## AlYbLiF$_{6}$ in P$\bar{3}$1c, conduction-band electrons
r²SCAN with spin–orbit coupling results
remark: The undoped crystal's own electrons and holes change the coefficient by 10 μV/K or more up to 10²⁰ per cm³ at 300 K, up to 10²⁰ at 600 K and up to 10²⁰ at 900 K, and the second set's often at heavier doping and lower temperature too. Those values hang on the overlap, and on giving electrons and holes the same relaxation time. r2SCAN can close a real gap. HSE06 gives these bands a gap of 2.28 eV
absolute Seebeck coefficient S(T = 300 K) at doping level N = 1e+18 cm⁻³: -37 uV/K
absolute Seebeck coefficient S(T = 300 K) at doping level N = 1e+19 cm⁻³: -36 uV/K
absolute Seebeck coefficient S(T = 300 K) at doping level N = 1e+20 cm⁻³: -35 uV/K
absolute Seebeck coefficient S(T = 300 K) at doping level N = 1e+21 cm⁻³: -17 uV/K

## barium acetylide (BaC$_{2}$) in C2/c, conduction-band electrons
HSE06 with spin–orbit coupling results
absolute Seebeck coefficient S(T = 300 K) at doping level N = 1e+18 cm⁻³: -432 uV/K
absolute Seebeck coefficient S(T = 300 K) at doping level N = 1e+19 cm⁻³: -239 uV/K
absolute Seebeck coefficient S(T = 300 K) at doping level N = 1e+20 cm⁻³: -83 uV/K

## Sr$_{5}$BaTe$_{6}$ in C2/m, p-type carriers
r²SCAN with spin–orbit coupling results
absolute Seebeck coefficient S(T = 300 K) at doping level N = 1e+18 cm⁻³: 468 uV/K
absolute Seebeck coefficient S(T = 300 K) at doping level N = 1e+19 cm⁻³: 274 uV/K
absolute Seebeck coefficient S(T = 300 K) at doping level N = 1e+20 cm⁻³: 108 uV/K
absolute Seebeck coefficient S(T = 300 K) at doping level N = 1e+21 cm⁻³: 30 uV/K

## BaBe$_{2}$B$_{2}$O$_{6}$ in Fddd, p-type carriers
HSE06 with spin–orbit coupling results
absolute Seebeck coefficient S(T = 300 K) at doping level N = 1e+18 cm⁻³: 654 uV/K
absolute Seebeck coefficient S(T = 300 K) at doping level N = 1e+19 cm⁻³: 457 uV/K
absolute Seebeck coefficient S(T = 300 K) at doping level N = 1e+20 cm⁻³: 266 uV/K
absolute Seebeck coefficient S(T = 300 K) at doping level N = 1e+21 cm⁻³: 114 uV/K

## strontium hafnate (SrHfO$_{3}$) in P4/mbm, conduction-band electrons
HSE06 with spin–orbit coupling results
absolute Seebeck coefficient S(T = 300 K) at doping level N = 1e+18 cm⁻³: -425 uV/K
absolute Seebeck coefficient S(T = 300 K) at doping level N = 1e+19 cm⁻³: -236 uV/K
absolute Seebeck coefficient S(T = 300 K) at doping level N = 1e+20 cm⁻³: -102 uV/K
absolute Seebeck coefficient S(T = 300 K) at doping level N = 1e+21 cm⁻³: -32 uV/K

## icosahedral boron arsenide (B$_{6}$As), p-type carriers
HSE06 with spin–orbit coupling results
absolute Seebeck coefficient S(T = 300 K) at doping level N = 1e+18 cm⁻³: 422 uV/K
absolute Seebeck coefficient S(T = 300 K) at doping level N = 1e+19 cm⁻³: 231 uV/K
absolute Seebeck coefficient S(T = 300 K) at doping level N = 1e+20 cm⁻³: 91 uV/K
absolute Seebeck coefficient S(T = 300 K) at doping level N = 1e+21 cm⁻³: 101 uV/K

## BaSi$_{2}$P$_{2}$ in P4$_{2}$mc, p-type carriers
r²SCAN with spin–orbit coupling results
remark: The undoped crystal's own electrons and holes change the coefficient by 10 μV/K or more up to 10¹⁸ per cm³ at 900 K, and the second set's often at heavier doping and lower temperature too. Those values hang on the gap, and on giving electrons and holes the same relaxation time. r2SCAN usually makes a gap too narrow. HSE06 gives these bands a gap of 1.33 eV
absolute Seebeck coefficient S(T = 300 K) at doping level N = 1e+18 cm⁻³: 350 uV/K
absolute Seebeck coefficient S(T = 300 K) at doping level N = 1e+19 cm⁻³: 166 uV/K
absolute Seebeck coefficient S(T = 300 K) at doping level N = 1e+20 cm⁻³: 50 uV/K

## Mg$_{2}$P$_{2}$Se$_{6}$ in R$\bar{3}$, p-type carriers
HSE06 with spin–orbit coupling results
absolute Seebeck coefficient S(T = 300 K) at doping level N = 1e+18 cm⁻³: 621 uV/K
absolute Seebeck coefficient S(T = 300 K) at doping level N = 1e+19 cm⁻³: 423 uV/K
absolute Seebeck coefficient S(T = 300 K) at doping level N = 1e+20 cm⁻³: 225 uV/K
absolute Seebeck coefficient S(T = 300 K) at doping level N = 1e+21 cm⁻³: 52 uV/K

## UO3 in Pm-3m, electrons
HSE06 with spin–orbit coupling results
absolute Seebeck coefficient S(T = 300 K) at doping level N = 1e+18 cm⁻³: -744 uV/K
absolute Seebeck coefficient S(T = 300 K) at doping level N = 1e+19 cm⁻³: -546 uV/K
absolute Seebeck coefficient S(T = 300 K) at doping level N = 1e+20 cm⁻³: -348 uV/K
absolute Seebeck coefficient S(T = 300 K) at doping level N = 1e+21 cm⁻³: -154 uV/K

## BaTa2O6 in P-31m, holes
r²SCAN with spin–orbit coupling results
absolute Seebeck coefficient S(T = 300 K) at doping level N = 1e+18 cm⁻³: 517 uV/K
absolute Seebeck coefficient S(T = 300 K) at doping level N = 1e+19 cm⁻³: 321 uV/K
absolute Seebeck coefficient S(T = 300 K) at doping level N = 1e+20 cm⁻³: 145 uV/K
absolute Seebeck coefficient S(T = 300 K) at doping level N = 1e+21 cm⁻³: 80 uV/K

## CuAg$_{2}$AsO$_{4}$ in P1, p-type carriers
HSE06 with spin–orbit coupling results
absolute Seebeck coefficient S(T = 300 K) at doping level N = 1e+18 cm⁻³: 677 uV/K
absolute Seebeck coefficient S(T = 300 K) at doping level N = 1e+19 cm⁻³: 479 uV/K
absolute Seebeck coefficient S(T = 300 K) at doping level N = 1e+20 cm⁻³: 285 uV/K
absolute Seebeck coefficient S(T = 300 K) at doping level N = 1e+21 cm⁻³: 115 uV/K

## Ti$_{2}$O$_{9}$P$_{2}$ in P$\bar{1}$, p-type carriers
HSE06 with spin–orbit coupling results
remark: The holes are so heavy that they may hop rather than move in bands, which the calculation assumes
absolute Seebeck coefficient S(T = 300 K) at doping level N = 1e+18 cm⁻³: 716 uV/K
absolute Seebeck coefficient S(T = 300 K) at doping level N = 1e+19 cm⁻³: 518 uV/K
absolute Seebeck coefficient S(T = 300 K) at doping level N = 1e+20 cm⁻³: 319 uV/K
absolute Seebeck coefficient S(T = 300 K) at doping level N = 1e+21 cm⁻³: 113 uV/K

## CuLaBaTeS$_{2}$ in Cmcm, p-type carriers
r²SCAN with spin–orbit coupling results
remark: The undoped crystal's own electrons and holes change the coefficient by 10 μV/K or more up to 10¹⁸ per cm³ at 900 K, and the second set's often at heavier doping and lower temperature too. Those values hang on the gap, and on giving electrons and holes the same relaxation time. r2SCAN usually makes a gap too narrow. HSE06 gives these bands a gap of 1.60 eV
absolute Seebeck coefficient S(T = 300 K) at doping level N = 1e+18 cm⁻³: 542 uV/K
absolute Seebeck coefficient S(T = 300 K) at doping level N = 1e+19 cm⁻³: 346 uV/K
absolute Seebeck coefficient S(T = 300 K) at doping level N = 1e+20 cm⁻³: 159 uV/K
absolute Seebeck coefficient S(T = 300 K) at doping level N = 1e+21 cm⁻³: 28 uV/K

## Ba$_{2}$BN$_{2}$F in Pnma, p-type carriers
HSE06 with spin–orbit coupling results
absolute Seebeck coefficient S(T = 300 K) at doping level N = 1e+18 cm⁻³: 598 uV/K
absolute Seebeck coefficient S(T = 300 K) at doping level N = 1e+19 cm⁻³: 401 uV/K
absolute Seebeck coefficient S(T = 300 K) at doping level N = 1e+20 cm⁻³: 213 uV/K
absolute Seebeck coefficient S(T = 300 K) at doping level N = 1e+21 cm⁻³: 86 uV/K

## Nb$_{3}$Sb$_{2}$Te$_{5}$ in I$\bar{4}$3m, p-type carriers
r²SCAN with spin–orbit coupling results
remark: The undoped crystal's own electrons and holes change the coefficient by 10 μV/K or more up to 10¹⁹ per cm³ at 900 K, and the second set's often at heavier doping and lower temperature too. Those values hang on the gap, and on giving electrons and holes the same relaxation time. r2SCAN usually makes a gap too narrow. HSE06 gives these bands a gap of 1.17 eV
absolute Seebeck coefficient S(T = 300 K) at doping level N = 1e+18 cm⁻³: 648 uV/K
absolute Seebeck coefficient S(T = 300 K) at doping level N = 1e+19 cm⁻³: 450 uV/K
absolute Seebeck coefficient S(T = 300 K) at doping level N = 1e+20 cm⁻³: 251 uV/K
absolute Seebeck coefficient S(T = 300 K) at doping level N = 1e+21 cm⁻³: 79 uV/K

## IrLaGe$_{3}$ in I4mm, p-type carriers
HSE06 with spin–orbit coupling results
absolute Seebeck coefficient S(T = 300 K) at doping level N = 1e+18 cm⁻³: 1 uV/K
absolute Seebeck coefficient S(T = 300 K) at doping level N = 1e+19 cm⁻³: 1 uV/K
absolute Seebeck coefficient S(T = 300 K) at doping level N = 1e+20 cm⁻³: 1 uV/K
absolute Seebeck coefficient S(T = 300 K) at doping level N = 1e+21 cm⁻³: 2 uV/K

## SrCuP in P63/mmc, electrons
HSE06 with spin–orbit coupling results
absolute Seebeck coefficient S(T = 300 K) at doping level N = 1e+18 cm⁻³: -543 uV/K
absolute Seebeck coefficient S(T = 300 K) at doping level N = 1e+19 cm⁻³: -348 uV/K
absolute Seebeck coefficient S(T = 300 K) at doping level N = 1e+20 cm⁻³: -163 uV/K
absolute Seebeck coefficient S(T = 300 K) at doping level N = 1e+21 cm⁻³: -47 uV/K

## fergusonite yttrium niobate in C2/c, p-type carriers
HSE06 with spin–orbit coupling results
absolute Seebeck coefficient S(T = 300 K) at doping level N = 1e+18 cm⁻³: 610 uV/K
absolute Seebeck coefficient S(T = 300 K) at doping level N = 1e+19 cm⁻³: 412 uV/K
absolute Seebeck coefficient S(T = 300 K) at doping level N = 1e+20 cm⁻³: 224 uV/K
absolute Seebeck coefficient S(T = 300 K) at doping level N = 1e+21 cm⁻³: 96 uV/K

## MgIn2O4 in Imma, holes
HSE06 with spin–orbit coupling results
absolute Seebeck coefficient S(T = 300 K) at doping level N = 1e+18 cm⁻³: 717 uV/K
absolute Seebeck coefficient S(T = 300 K) at doping level N = 1e+19 cm⁻³: 520 uV/K
absolute Seebeck coefficient S(T = 300 K) at doping level N = 1e+20 cm⁻³: 336 uV/K
absolute Seebeck coefficient S(T = 300 K) at doping level N = 1e+21 cm⁻³: 195 uV/K

## Zn$_{2}$MgN$_{2}$ in P$\bar{3}$m1, conduction-band electrons
HSE06 with spin–orbit coupling results
absolute Seebeck coefficient S(T = 300 K) at doping level N = 1e+18 cm⁻³: -251 uV/K
absolute Seebeck coefficient S(T = 300 K) at doping level N = 1e+19 cm⁻³: -92 uV/K
absolute Seebeck coefficient S(T = 300 K) at doping level N = 1e+20 cm⁻³: -25 uV/K

## α-bismuth(III) oxide, p-type carriers
HSE06 with spin–orbit coupling results
absolute Seebeck coefficient S(T = 300 K) at doping level N = 1e+18 cm⁻³: 579 uV/K
absolute Seebeck coefficient S(T = 300 K) at doping level N = 1e+19 cm⁻³: 382 uV/K
absolute Seebeck coefficient S(T = 300 K) at doping level N = 1e+20 cm⁻³: 193 uV/K
absolute Seebeck coefficient S(T = 300 K) at doping level N = 1e+21 cm⁻³: 66 uV/K

## lanthanum niobate (LaNbO$_{4}$) in P2/c, conduction-band electrons
r²SCAN with spin–orbit coupling results
absolute Seebeck coefficient S(T = 300 K) at doping level N = 1e+18 cm⁻³: -638 uV/K
absolute Seebeck coefficient S(T = 300 K) at doping level N = 1e+19 cm⁻³: -441 uV/K
absolute Seebeck coefficient S(T = 300 K) at doping level N = 1e+20 cm⁻³: -248 uV/K
absolute Seebeck coefficient S(T = 300 K) at doping level N = 1e+21 cm⁻³: -89 uV/K

## Na3Bi in Fm-3m, holes
HSE06 with spin–orbit coupling results
absolute Seebeck coefficient S(T = 300 K) at doping level N = 1e+18 cm⁻³: -48 uV/K
absolute Seebeck coefficient S(T = 300 K) at doping level N = 1e+19 cm⁻³: 123 uV/K
absolute Seebeck coefficient S(T = 300 K) at doping level N = 1e+20 cm⁻³: 127 uV/K
absolute Seebeck coefficient S(T = 300 K) at doping level N = 1e+21 cm⁻³: 43 uV/K

## Al2BiSb in I-42d, electrons in the conduction band
HSE06 with spin–orbit coupling results
absolute Seebeck coefficient S(T = 300 K) at doping level N = 1e+18 cm⁻³: -174 uV/K
absolute Seebeck coefficient S(T = 300 K) at doping level N = 1e+19 cm⁻³: -146 uV/K
absolute Seebeck coefficient S(T = 300 K) at doping level N = 1e+20 cm⁻³: -100 uV/K
absolute Seebeck coefficient S(T = 300 K) at doping level N = 1e+21 cm⁻³: -41 uV/K

## Ta$_{2}$SrN$_{4}$ in Cmcm, conduction-band electrons
HSE06 with spin–orbit coupling results
absolute Seebeck coefficient S(T = 300 K) at doping level N = 1e+18 cm⁻³: -402 uV/K
absolute Seebeck coefficient S(T = 300 K) at doping level N = 1e+19 cm⁻³: -212 uV/K
absolute Seebeck coefficient S(T = 300 K) at doping level N = 1e+20 cm⁻³: -68 uV/K

## IrInSe$_{3}$ in R$\bar{3}$, conduction-band electrons
r²SCAN with spin–orbit coupling results
remark: The undoped crystal's own electrons and holes change the coefficient by 10 μV/K or more up to 10¹⁹ per cm³ at 600 K and up to 10¹⁹ at 900 K, and the second set's often at heavier doping and lower temperature too. Those values hang on the gap, and on giving electrons and holes the same relaxation time. r2SCAN usually makes a gap too narrow. HSE06 gives these bands a gap of 0.73 eV
absolute Seebeck coefficient S(T = 300 K) at doping level N = 1e+18 cm⁻³: -245 uV/K
absolute Seebeck coefficient S(T = 300 K) at doping level N = 1e+19 cm⁻³: -92 uV/K
absolute Seebeck coefficient S(T = 300 K) at doping level N = 1e+20 cm⁻³: -34 uV/K

## GeKS4Y in P2_1, valence-band holes
r²SCAN with spin–orbit coupling results
absolute Seebeck coefficient S(T = 300 K) at doping level N = 1e+18 cm⁻³: 575 uV/K
absolute Seebeck coefficient S(T = 300 K) at doping level N = 1e+19 cm⁻³: 377 uV/K
absolute Seebeck coefficient S(T = 300 K) at doping level N = 1e+20 cm⁻³: 188 uV/K
absolute Seebeck coefficient S(T = 300 K) at doping level N = 1e+21 cm⁻³: 46 uV/K

## GaIn$_{2}$As$_{3}$ in I$\bar{4}$m2, p-type carriers
HSE06 with spin–orbit coupling results
absolute Seebeck coefficient S(T = 300 K) at doping level N = 1e+18 cm⁻³: 397 uV/K
absolute Seebeck coefficient S(T = 300 K) at doping level N = 1e+19 cm⁻³: 228 uV/K
absolute Seebeck coefficient S(T = 300 K) at doping level N = 1e+20 cm⁻³: 97 uV/K
absolute Seebeck coefficient S(T = 300 K) at doping level N = 1e+21 cm⁻³: 39 uV/K

## zinc azide (Zn(N$_{3}$)$_{2}$) in P2$_{1}$/c, conduction-band electrons
r²SCAN with spin–orbit coupling results
remark: The electrons are so heavy that they may hop rather than move in bands, which the calculation assumes
absolute Seebeck coefficient S(T = 300 K) at doping level N = 1e+18 cm⁻³: -720 uV/K
absolute Seebeck coefficient S(T = 300 K) at doping level N = 1e+19 cm⁻³: -521 uV/K
absolute Seebeck coefficient S(T = 300 K) at doping level N = 1e+20 cm⁻³: -322 uV/K
absolute Seebeck coefficient S(T = 300 K) at doping level N = 1e+21 cm⁻³: -119 uV/K

## tantala (Ta$_{2}$O$_{5}$) in Pmma, conduction-band electrons
r²SCAN with spin–orbit coupling results
absolute Seebeck coefficient S(T = 300 K) at doping level N = 1e+18 cm⁻³: -475 uV/K
absolute Seebeck coefficient S(T = 300 K) at doping level N = 1e+19 cm⁻³: -280 uV/K
absolute Seebeck coefficient S(T = 300 K) at doping level N = 1e+20 cm⁻³: -112 uV/K
absolute Seebeck coefficient S(T = 300 K) at doping level N = 1e+21 cm⁻³: -47 uV/K

## Sr$_{2}$Si$_{5}$N$_{8}$ in Pmn2$_{1}$, conduction-band electrons
r²SCAN with spin–orbit coupling results
absolute Seebeck coefficient S(T = 300 K) at doping level N = 1e+18 cm⁻³: -612 uV/K
absolute Seebeck coefficient S(T = 300 K) at doping level N = 1e+19 cm⁻³: -415 uV/K
absolute Seebeck coefficient S(T = 300 K) at doping level N = 1e+20 cm⁻³: -227 uV/K
absolute Seebeck coefficient S(T = 300 K) at doping level N = 1e+21 cm⁻³: -75 uV/K

## ZnCa$_{3}$Ge$_{5}$O$_{14}$ in P321, p-type carriers
r²SCAN with spin–orbit coupling results
remark: The holes are so heavy that they may hop rather than move in bands, which the calculation assumes
absolute Seebeck coefficient S(T = 300 K) at doping level N = 1e+18 cm⁻³: 778 uV/K
absolute Seebeck coefficient S(T = 300 K) at doping level N = 1e+19 cm⁻³: 579 uV/K
absolute Seebeck coefficient S(T = 300 K) at doping level N = 1e+20 cm⁻³: 380 uV/K
absolute Seebeck coefficient S(T = 300 K) at doping level N = 1e+21 cm⁻³: 176 uV/K